Simulation summary

SiSn (space group No. 53), (100) surface plane, H-capped slab of thickness 8.3 Å
functional: HSE
valence band maximum below the vacuum level: 4.87 eV

dibismuth tritelluride (space group No. 160), two-dimensional structure, N = 3 layers
functional: r2SCAN+D4
remark: doubtful
valence band maximum below the vacuum level: 5.27 eV
observed: Bi2Te3 (R-3m): ionisation energy = 5.3 eV (photoemission threshold)

CaAuBiSe3 (space group No. 11), (010) surface plane, 8.1 Å thick
functional: HSEsol
valence band maximum below the vacuum level: 5.52 eV

In8Te2Se3S3, two-dimensional structure
functional: r²SCAN
remark: doubtful
valence band maximum below the vacuum level: 5.76 eV

CdHg4SSe4 (space group No. 44), (010) surface plane, 4.3 Å thick
functional: GGA-PBEsol
valence band maximum below the vacuum level: 5.40 eV

Pb3SnS4 (space group P21/m), (010) surface, 4.1 Å film
functional: r²SCAN
valence band maximum below the vacuum level: 4.93 eV

Mo2SSeTe2 (space group No. 8), two-dimensional structure, N = 4 layers
functional: r²SCAN
remark: doubtful
valence band maximum below the vacuum level: 5.22 eV

AlPSiS, two-dimensional structure
functional: r²SCAN
remark: doubtful
valence band maximum below the vacuum level: 6.48 eV

Mg2Pb3S4Se (space group R-3m), (11-20) surface, 8.0 Å film
functional: vdW-DF-cx
remark: doubtful: the cells may differ in a second way, such as a distortion that only some of them made, so their differences needn't come from the stated change
valence band maximum below the vacuum level: 4.96 eV

ZrPd2O6 (space group No. 162), (11-20) surface plane, 5.1 Å thick
functional: r2SCAN+D3(BJ)
valence band maximum below the vacuum level: 7.07 eV

Ag2HgGeSe4 (space group I-42m), (100) surface, 14.7 Å film
functional: vdW-DF-C09
valence band maximum below the vacuum level: 5.69 eV

Be3N2 (space group P63/mmc), (10-10) surface, 4.9 Å film
functional: r2SCAN+D3(BJ)-ATM
valence band maximum below the vacuum level: 5.20 eV

Pb3Sn2Se5, slab model of the (010) surface, ~9 Å slab cut parallel to {100} of the cubic parent structure, with Zn occupying the outermost Sn sites
functional: DFT-LDA
valence band maximum below the vacuum level: 4.84 eV

SrSnF6 (space group Fm-3m), (001) surface, 4.4 Å film
functional: GGA-PBEsol
valence band maximum below the vacuum level: 8.68 eV

Tl2SeBr6 (space group I4/m), (101) surface, 5.9 Å film
functional: GGA-PBEsol
valence band maximum below the vacuum level: 6.55 eV

MgHfAs2 (space group No. 166), (11-20) surface plane, 7.6 Å thick
functional: MS1
valence band maximum below the vacuum level: 4.53 eV